Calculations on TaV$_2$Al in P4/mmm with r2SCAN yield a states at Fermi level with spin-orbit coupling of 0.25 per eV per atom and a cohesive energy with spin-orbit coupling of 5.35 eV/atom.